DFT results

According to PBEsol, a mercury-for-thallium substitution in KTlSe2 (I4/mcm) (site fraction 1/8) has a computed widest gap near the Fermi level of 0.985 eV and a computed gap between filled and empty levels of 0.000 eV. According to r2SCAN, a gallium-for-zinc substitution in Cu3Zn (I4/mmm) (site fraction 1/9) has a lattice constant a of 3.633 Å, a lattice constant c of 7.238 Å, a mean distance from the doped site to its 12 nearest neighbours of 2.569 Å and a change in volume per atom of 0.225 %. At the rev-vdW-DF2 level, SnPtS2Te2 (Pm) shows a computed gap between filled and empty levels of 0.066 eV. At the MS-PBEl level, ZrCoZn (P21/m) shows a density of states within about 0.4 eV of the Fermi level of 0.611 states/eV per atom.